Within r2SCAN+D3(BJ), I substituting for Se (6-fold site) in Bi3Se4 (R-3m) (1 in 16) is found to have a substitution energy of 0.9 eV.
Nb at the Ti position (next to 4 Bi and 8 Ti) in Ti7Bi (I4/mmm) (1 of 28 replaced) was studied in PBEsol (remark: doubtful: it relaxed to a cell whose proportions differ from the given one's by over 8%), where its substitution energy equals 0.5 eV.